r²SCAN + spin-orbit coupling run on hexagonal Zr6VBi2 (P-62m) finished: magnetic anisotropy constant = -0.13 MJ/m³, magnetic anisotropy energy = -0.16 meV per magnetic atom
DFT (r2SCAN) run on tetragonal CmSi2 (I41/amd) finished: bulk modulus = 88 GPa
DFT (r2SCAN) run on tetragonal Ba2ScPd3As4 (P-4m2) finished: mean interband ε2 from 800 to 2500 nm = 17
DFT (r2SCAN) run on cubic Fr2NaCdF6 (Fm-3m) finished: formation energy = -2.5 eV/atom